Computed values

| formula | symmetry | case | theory | result |
|---|---|---|---|---|
| skutterudite cobalt triarsenide | - | copper at an interstitial site (Cu$_{i}$) | the study of a defect (r2SCAN, against HSE06's band edges) | defect formation energy E$_f$ (E$_F$ at midgap, most favorable chemical potentials) 2.33 eV; interstitial E$_f$ at E$_F$ = E$_g$/2 (elemental chemical potential) 2.33 eV |
| magnesium germanium arsenide | I-42d | - | r2SCANh | ΔH$_f$ -0.37 eV/atom |
| Ga3SiCN3 | P3m1 | - | r2SCAN meta-GGA | magnetic moment per atom 0.00 μB/atom |
| CuInSnS$_4$ | P4$_1$22 | - | r2SCAN meta-GGA | magnetic moment per atom 0.00 μB/atom |
| MnAl2 | Immm | no spin | r2SCAN meta-GGA | ΔH$_f$ -0.07 eV/atom |
| Rb2SnAs2Se6 | P-3 | - | vdW-DF3-opt2 | average volume per atom 30.5 Å³ per atom |
| Si$_{19}$Te$_8$ | R3c | - | r2SCAN meta-GGA | magnetic moment per atom 0.00 μB/atom |
| Ag$_{16}$In$_7$SbB$_8$S$_{32}$ | I-4 | - | HSE06 hybrid DFT | ΔH$_f$ -0.40 eV/atom |